formula	symmetry	case	method	result
CoPtSi4	P4/mmm	pressure: 6 GPa	HSE	theoretical electronic band gap 0.0 eV
Sn2PbGeSe2Te2	Pm	-	rVV10	average volume per atom 31 Å3/atom
KRbLi2Cd2O4	Cm	-	r2SCAN-L	theoretical electronic band gap 1.4 eV
Hf2CuB2	Cmmm	-	HSE12s	theoretical electronic band gap 0.0 eV
LiAgSe	Cmme	same cell size and shape as LiAgS	BLYP+D3(BJ)	theoretical electronic band gap 1.8 eV
zinc-blende aluminium phosphide	F-43m	+3.6% [111] uniaxial strain, lateral dimensions fixed	r²SCAN	energy relative to the unstrained structure 14.35 meV atom⁻¹; uniaxial stress (+ tensile, − compressive) 6.074 GPa
Al2NP	Pmc21	-	HSE	CBM effective mass 0.26 m_0
Sr2CuO4	I4/mmm	-	SevenNet-0 (machine-learned potential)	lowest optical phonon frequency at Γ (imaginary shown as negative) 105.8 cm-1
Li2TlAlSe4	I-4	biaxially strained by -1% in the (001) plane	vdW-DF-C09	average volume per atom 25 Å3/atom
GaAlBP3	P3m1	biaxially strained by -0.75% in the (0001) plane	rSCAN	theoretical minimum direct energy gap 1.377 eV
bismuth oxyselenide	I4/mmm	[100] axis strained uniaxially by -0.5%	DFT-LDA	theoretical minimum direct energy gap 1.297 eV
ScHfRuPt	F-43m	same cell size and shape as ScHfRuCo	SOGGA	mean density of states in a window of roughly ±0.2 eV centred on EF 0.680 states/eV per atom; avg. Fermi velocity vF 4.774 10⁵ m/s